compound & space group & case & functional & result \\
\hline
O1-NiO$_2$ & #164 & - & r2SCAN+U+rVV10 & calculated direct band gap 1.67 eV \\
tantalum iridium sulfide (TaIrS$_4$) & #31 & - & r2SCAN+rVV10 & calculated direct band gap 0.55 eV; calculated band gap with SOC 0.51 eV \\
IrAs1.5P1.5 & Im-3 & random alloy & DFT-HSE06 & calculated direct band gap 1.23 eV; calculated E$_g$ bowing factor 0.08 eV \\
zinc indium fluoride (ZnIn$_2$F$_4$) & #11 & - & r2SCAN+rVV10 & calculated direct band gap 1.17 eV \\